Computed values

H_i defect in amorphous In-Si-Zn oxide, cation ratio In:Si:Zn = 3:1:2, q = +1, H attached to an O that binds In at 2.10 Å and 2.16 Å, with the second-nearest O 1.99 Å from H by DFT-r2SCAN (remark: a learned potential made the glass; this method's wavenumbers just missed their lab check) -> harmonic O-H stretch wavenumber 3424 cm-1, O-H bond length 0.982 Å, Bader charge of H 0.60 e
hydroxylated m-HfO₂(1̄11) surface with 2.3 nm⁻² terminal and 2.3 nm⁻² bridging OH, reaction O-H* + SnBr4 → O-SnBr3* + HBr (first ligand exchange), calculated in a cell of 1.31 square nanometers by r2SCAN+rVV10 (remark: this method missed its lab check on barriers; a lower path may exist) -> activation barrier (from an intermediate) 1.16 eV, transition-state energy (relative to the separated reactants) -0.76 eV, reverse barrier (from an intermediate) 1.29 eV, overall barrier (largest rise from any state to a later one, desorption included) 1.53 eV
clean Co(0001) single-crystal surface, ordered monolayer of the carboxylic acid C13H23F3O2 (R-COOH → RCOO* + ½ H2, R = 12,12,12-trifluorododecyl), surface density 3.81 molecules per nm², 1 in each cell by BEEF-vdW on rev-vdW-DF2 geometries (remark: not checked against measurements) -> reaction energy per molecule (from the uncoated surface and the gas, negative if favourable) -1.53 eV, work function of the uncoated surface 5.14 eV
CH₂CHNCH on Al-terminated NiAl(100) by RPBE//rev-vdW-DF2 (remark: the same calculation in rev-vdW-DF2 missed its lab check) -> formation energy (against CH4(g), NH3(g) and H2(g)) 3.80 eV
AlTa₂C in No. 194, interstitial Au (Auᵢ) by PBEsol on r2SCAN geometries (remark: not checked against measurements) -> solution energy (against bulk Au) 1.19 eV
Ru(0001), with a full layer of H in fcc hollows, C atom (in a molecule with no bond to the surface; bonded to 2 H and 2 C; one of 4 alike) of intact adsorbed HexSH, coverage 0.99 per nm² by r2SCAN on r2SCAN+rVV10 geometries (remark: the hole is probably overscreened in this small cell) -> Bader charge of C (with the core hole, counting its charge) -1.05 e, adsorbate's gain of Bader electrons with the core hole (which overstates the charge transfer) 0.18
near-interface oxygen vacancy in a-La₂O₃/a-HfO₂, 2.3 Å into the amorphous La2O3 from interface 1, total charge +1, reaction: H in the O vacancy → the vacancy + H on a nearby anion by HISS + transition-state theory with a kT/h prefactor (remark: one path at one site in one model; may include a change elsewhere in the stack; not checked against measurements) -> log10 of the zero-point-corrected forward rate per second (at 125 °C) -14.4, log10 of the zero-point-corrected forward rate per second (at 400 °C) -3.0, log10 of the zero-point-corrected reverse rate per second (at 125 °C) 10.3, log10 of the zero-point-corrected reverse rate per second (at 400 °C) 11.6
SiHI on Si-precovered (14.4 Si/nm²) Ru/Si-terminated CsCl-type RuSi(110), 0.97 nm² of surface per periodic cell by RPBE//rev-vdW-DF2 (remark: the same calculation in rev-vdW-DF2 missed its lab check on clean surfaces; the surface itself rearranges) -> formation energy (against SiH4(g), HI(g) and H2(g)) -0.53 eV, change in adsorption energy from the clean surface (positive if weaker) 0.63 eV
In-Ga-O in the amorphous phase (In:Ga at. ratio 1:1), In atom (bonded to 4 O; 3.31 Å from the defect) at an O vacancy with one H 3.4 Å away (charge -1; as H on metal; the missing O was bonded to 3 In and 1 Ga; the metals nearest to the vacant site are In at 1.5 Å, In at 2.0 Å, Ga at 2.2 Å, In at 3.3 Å and Ga at 3.6 Å) by DFT-r2SCAN (remark: not checked against measurements; a learned potential made the glass; metals trap two of the electrons, and in HSE06 such forms are almost never as stable as charge +1; without the cell's charged background, about 0.2 eV higher per unit of positive charge; with the core hole its sign may differ) -> initial-state In 1s binding-energy shift (relative to its element's mean in the defect-free film) 0.53 eV, initial-state In 1s binding-energy shift (relative to the same atom without the defect) 0.46 eV
gas-phase protolysis MoCp2Cl2 + HCl → MoCpCl3 + CpH by r2SCAN-D4//ωB97X-D3(BJ) (remark: the same calculation in ωB97M-V missed its lab check on transition metals' reaction enthalpies) -> reaction enthalpy at 298 K 25.2 kJ/mol
monoclinic Ga₂O₃, S atom occupying an O lattice site complexed with a vacancy on the Ga sublattice (S_{O}–V_{Ga}), most stable configuration of each charge state by DFT-HSE06 (remark: not checked against measurements) -> lowest principal value of the elastic dipole (positive if it expands the crystal) (charge -3, Fermi level at the valence band top) -4.1 eV, middle principal value of the elastic dipole (positive if it expands the crystal) (charge -3, Fermi level at the valence band top) 11.0 eV, highest principal value of the elastic dipole (positive if it expands the crystal) (charge -3, Fermi level at the valence band top) 20.9 eV
GaP in No. 216, primary P recoil, [0.32 -0.48 1] recoil in a 144-atom cell at 0 K, 4-fold Ga coordination, launched 26° from the vector to a bonded neighbour, initial line of flight passing 1.0 Å from the Ga atom 2.1 Å ahead by r2SCAN molecular dynamics (remark: not checked against measurements; may be off, as a trajectory didn't conserve energy well; from the kinematics of one head-on collision with a free atom) -> minimum H ion energy to give the threshold recoil (for any lasting damage) 306 eV, minimum He ion energy to give the threshold recoil (for any lasting damage) 92.3 eV, minimum B ion energy to give the threshold recoil (for any lasting damage) 48.8 eV, minimum F ion energy to give the threshold recoil (for any lasting damage) 39.7 eV, minimum Ar ion energy to give the threshold recoil (for any lasting damage) 38.0 eV, minimum As ion energy to give the threshold recoil (for any lasting damage) 45.2 eV
bare θ-TaN(0001), ending in Ta, C atom (in C6MoO6; bonded to O and Mo; one of 2 alike) of reacted Mo(CO)6 (split into C5MoO5 (on Ta) and CO (on Ta)), coverage = 1.12/nm2 by RPBE ΔSCF on r2SCAN+rVV10 geometries (remark: not checked against measurements; the surface is metastable, as it has a lower form; other products may be lower) -> core-level C 1s binding-energy shift (relative to C bonded to O and Mo in gaseous hexacarbonylmolybdenum, after adding the adsorbate-free surface's work function) -2.66 eV
Ga-Zn-O in the amorphous phase (Ga:Zn at. ratio 1:2), Zn atom (bonded to 4 O; 3.46 Å from the defect) at an O vacancy (charge 0; the missing O was bonded to 1 Ga and 2 Zn; nearest metals Zn at 1.3 Å, Ga at 1.6 Å, Zn at 2.2 Å, Zn at 3.4 Å and Ga at 3.4 Å) by LAK on r2SCAN geometries (remark: such values missed their lab check; a learned potential made the glass) -> quadrupole coupling C_Q of ⁶⁷Zn 23.4 MHz
free pair of neutral rhenium and osmium atoms, lowest electronic state identified by scalar-relativistic r2SCAN -> highest occupied orbital energy (1 Å apart) -4.93 eV, highest occupied orbital energy (1.1 Å apart) -4.48 eV, highest occupied orbital energy (1.2 Å apart) -4.18 eV, highest occupied orbital energy (1.3 Å apart) -3.45 eV, highest occupied orbital energy (1.4 Å apart) -3.66 eV, highest occupied orbital energy (1.5 Å apart) -3.83 eV
hydroxylated (0001) surface of α-Al₂O₃ with OH coverages of 5.1 nm⁻² (terminal) and 5.1 nm⁻² (bridging), surface O atom (bonded to 3 Al; 2.3 Å below the adsorbate-free surface's top heavy atom) beside the adsorbed product of the step O-H* + ZrCp(NMe2)3 → O-Zr(C5H5)(NMe2)2* + HNMe2, coverage = 0.73/nm2 by HSE06 ΔSCF on r2SCAN+rVV10 geometries (remark: its lab check passed, but had no case like this; the product may have lower forms) -> core-level O 1s binding energy (from the vacuum level of the adsorbate-free surface, calibrated to one measured line) 536.14 eV, core-level O 1s binding-energy shift (relative to the substrate's own line) -0.35 eV
Al₃Nb in No. 139, interstitial B diffusion by RPBE on rescaled r2SCAN geometries (remark: not checked against measurements) -> migration barrier for diffusion in three dimensions (without zero-point energy) 2.26 eV, migration barrier for diffusion in three dimensions (with zero-point energy from r2SCAN) 2.22 eV
NbAs in No. 109, freestanding 2.95-nm-thick (001)-oriented thin film, ordered adsorption of 8.3 N atoms per nm² on the top Nb face of an asymmetrically terminated film 20 atomic layers thick, current flow at 300 K along the in-plane <100> direction that conducts less, from projections on atom-centered spheres by DFT-r2SCAN -> share of the ballistic conductance (layer 18 from the top, As) 1.6 %, share of the ballistic conductance (layer 19 from the top, Nb) 9.1 %, share of the ballistic conductance (layer 20 from the top, As) 8.1 %
reaction Ni(dmap)2* + H* → Ni(dmap)* + Hdmap* on Ni/Si-terminated NiSi(111) precovered with 2.6 H per nm², 1.54 nm² cell, Hdmap: 1-dimethylamino-2-propanol, dmap: 1-dimethylamino-2-propoxide by optB88-vdW//rev-vdW-DF2 (remark: the same calculation in rev-vdW-DF2 missed its lab check on clean surfaces' barriers; the barrier may be far too high, as the path may not begin at the reactant's lowest pose; the clean surface's value is doubtful; the barrier may be too low, as DFT didn't follow the whole path; the clean surface was searched harder than the layer; the clean surface's cell may differ in width) -> energy of the transition state less that on the clean surface, both relative to the gas 0.33 eV
an extra In atom in hydrogenated amorphous silicon carbonitride (SiCN:H) with 21% H, mean over cells' lowest sites by PBEsol on r2SCAN geometries (remark: not checked against measurements; the glass is a bond-switching model; the guest binds to a flaw of the glass in some cells) -> transition level above valence band (+3/+1) 0.04 eV
Si-rich a-SiN:H (13% H) containing one added Sn atom, defect charge +2, E_F at mid-gap, mean over cells (lowest-energy site in each) by HSE06 on r2SCAN geometries (remark: not checked against measurements; the glass is a bond-switching model) -> solution energy (against a free Sn atom) 0.05 eV
gas-phase reaction C6H5NH2 + SiCl(OSiH3)3 → HCl + Si(OSiH3)3(NHC6H5), second reactant: a molecular model of a chloride; surface modeled: silica by ωB97M-V//ωB97X-D3(BJ) (remark: not checked against measurements) -> Gibbs energy of reaction at 200 °C and 1 bar 42.4 kJ/mol, Gibbs energy of reaction at 300 °C and 1 bar 46.9 kJ/mol, Gibbs energy of reaction at 400 °C and 1 bar 51.4 kJ/mol
amorphous In-Ga oxide (In:Ga = 1:2), O atom (bonded to 3 Ga; 3.04 Å from the defect) at an O vacancy holding one H (charge -1; as H on metal; the missing O was bonded to 1 In and 2 Ga; nearest metals Ga at 1.7 Å, Ga at 1.9 Å, In at 2.2 Å, In at 3.2 Å and Ga at 3.5 Å) by LAK on r2SCAN geometries (remark: such values missed their lab check; a learned potential made the glass; the structure isn't a minimum in HSE06; metals trap two of the electrons, and in HSE06 such forms are almost never as stable as charge +1) -> quadrupole coupling C_Q of ¹⁷O 6.09 MHz
N vacancy decorated with 2 H atoms in the interfacial region of Al₂SiO₅ on GaN(0001), Al₂SiO₅/GaN interface 1, gallium-polar (0001) orientation of the GaN, 1.5 Å into the GaN by DFT-HSE06 (remark: one site in one model; shallow levels aren't counted; the passivant doesn't stay bonded at the defect; the defect moves or rebonds away from this site; includes a wider rearrangement of the stack; its depth differs with its charge) -> stable charge with the Fermi level at the VBM of GaN 5 e, stable charge with the Fermi level at the CBM of GaN -1 e
loss of one H atom from adsorbed C₂H₅ to the Al/Ru-terminated RuAl(110) surface, leaving C₂H₄* and H* by RPBE//rev-vdW-DF2 -> activation barrier from the adsorbed reactant 0.11 eV
F-43m GaP host with silicon incorporated at 3.12% of the gallium lattice positions (7.7×10²⁰ cm⁻³), periodically doped with neutral impurities, r2SCAN cell parameters from before doping, excluding SOC by DFT-r2SCAN (remark: the same calculation in HSE06 missed its lab check; the sampled k-points may miss some valleys) -> Fermi level above the valence band edge 2.004 eV, optical effective mass of the electrons 0.441 m_e, unscreened plasma energy 1.55 eV
gas-phase conversion of WO(OH)₂Cl₂ to WO(OH)₃Cl via protonolysis by H₂O with release of HCl by ωB97X-D3(BJ) -> W-Cl distance (reacting bond in the first reactant) 2.28 Å, W-Cl Mayer bond order (reacting bond in the first reactant) 1.06, Hirshfeld charge on the W in the first reactant 0.79 e, H-O distance (reacting bond in the second reactant) 0.96 Å, H-O Mayer bond order (reacting bond in the second reactant) 1.00
bare tetragonal SrTiO3(001), SrO-ended, recoil ejection of Sr from the surface, Sr atom 0.19 Å below the topmost atom, with 8 Sr-O bonds to the surface, 11.77 eV recoil along the outward surface normal, 1.21 nm² cell, 0 K, single trajectory by r2SCAN molecular dynamics -> force pulling the Sr back (at 10.14 fs) 2.20 eV/Å, force pulling the Sr back (at 21.35 fs) 2.93 eV/Å, force pulling the Sr back (at 33.5 fs) 3.48 eV/Å, force pulling the Sr back (at 44.71 fs) 4.02 eV/Å, force pulling the Sr back (at 60.47 fs) 4.26 eV/Å, force pulling the Sr back (at 78.47 fs) 2.46 eV/Å
gas-phase protonolysis TS for Rh(NH₂)F₅ + NH₃ → Rh(NH₂)₂F₄ + HF, on the doublet potential energy surface by ωB97X-D3(BJ) -> magnitude of the imaginary frequency 325 cm-1, total Hirshfeld charge on the first reactant's atoms -0.23 e, net spin population on the first reactant's atoms 1.01
IrCp(CO)2 adsorbed on Ir(111) precovered with 7.4 O per nm², 1.61 nm² of surface per periodic cell by RPBE//rev-vdW-DF2 (remark: the same calculation in rev-vdW-DF2 missed its lab check on clean surfaces; an adsorbate's ring lies on the surface, and has nearly left its metal; it binds differently on the clean surface) -> change in adsorption energy from the clean surface (positive if weaker) 1.10 eV
zinc-blende ZnS(110) at full H₂S coverage (one per top Zn), one third dissociatively adsorbed as SH and H, reaction S-H* + ZnEt2 → S-ZnEt* + C2H6 (first ligand exchange), cell cross-section 1.22 nm² parallel to the surface by ωB97M-V//r2SCAN+rVV10 (remark: r2SCAN+rVV10 missed its lab check on barriers; the reference surface relaxed to a lower form) -> activation barrier (from the adsorbed state) 0.48 eV, transition-state energy (relative to the separated reactants) -0.34 eV, reverse barrier (from the adsorbed products) 2.25 eV, overall barrier (largest rise from any state to a later one, desorption included) 0.48 eV
wurtzite GaN, P atom occupying a N lattice site complexed with interstitial F (P_{N}–Fᵢ), total magnetic moment 1 μB for q = 0 and 0 μB for q = -1 by HISS (remark: one charge is never the lowest (negative U); such values missed their lab check) -> relaxation energy (charge 0, from the geometry of charge -1) 0.82 eV, Huang Rhys factor (charge 0, from the geometry of charge -1) 21, effective phonon energy (charge 0, along the 0/-1 configuration coordinate) 36 meV, relaxation energy (charge -1, from the geometry of charge 0) 1.11 eV, Huang Rhys factor (charge -1, from the geometry of charge 0) 25, effective phonon energy (charge -1, along the 0/-1 configuration coordinate) 41 meV